With ωB97M-V//ωB97X-D3(BJ), we obtain for gaseous Ge(SH)2 (name: bis(sulfanyl)germanium) (remark: not checked against measurements) a vertical IE of 9.28 eV, an AIE of 8.96 eV, a vertical first electron affinity of 0.55 eV, an adiabatic electron affinity EA_ad of 0.90 eV and an anion vertical electron detachment energy (VEDE) of 1.40 eV.
With r²SCAN-D4//ωB97X-D3(BJ), we obtain for gaseous Te(SiMe3)2 (name: bis(trimethylsilyl)tellurium) (remark: not checked against measurements) a vertical IE of 7.55 eV and an AIE of 7.24 eV.
With PBE0-D3(BJ)//ωB97X-D3(BJ), we obtain for gaseous GeCl4(NHMe2) (name: tetrachloro(dimethylamine)germanium) (remark: not checked against measurements) a vertical IE of 10.15 eV, an adiabatic ionization potential (cation consists of loosely bound fragments) of 7.97 eV, a vertical first electron affinity of 0.71 eV, an adiabatic electron affinity EA_ad of 1.97 eV and an anion vertical electron detachment energy (VEDE) of 3.06 eV.
With PBE0-D3(BJ)//ωB97X-D3(BJ), we obtain for gaseous HfF(NH3) (name: amminefluorohafnium) (remark: not checked against measurements) a vertical IE of 5.92 eV, an AIE of 5.87 eV and a vertical first electron affinity of 0.17 eV.
Calculations on gaseous NbF2Cl (name: chlorodifluoroniobium) with ωB97M-V//ωB97X-D3(BJ) (remark: not checked against measurements) yield a vertical IE of 8.69 eV, an AIE of 8.39 eV and a vertical first electron affinity of 1.13 eV.
Calculations on gaseous COF2 (name: carbonyl fluoride) with ωB97M-V//ωB97X-D3(BJ) yield a vertical IE of 13.48 eV and an AIE of 12.81 eV.
Calculations on gaseous Pd(PMe3) (name: (trimethylphosphine)palladium) with ωB97M-V//ωB97X-D3(BJ) (remark: not checked against measurements) yield a vertical IE of 6.78 eV and an AIE of 6.59 eV.
With ωB97M-V//ωB97X-D3(BJ), we obtain for gaseous Ru(EtCp)(CO)2 (name: dicarbonyl(ethylcyclopentadienyl)ruthenium) (remark: not checked against measurements) a vertical IE of 6.94 eV, an adiabatic ionization energy (AIE) including structural rearrangement of the cation of 6.53 eV, a vertical first electron affinity of 1.23 eV, an adiabatic electron affinity EA_ad of 1.69 eV and an anion vertical electron detachment energy (VEDE) of 2.22 eV.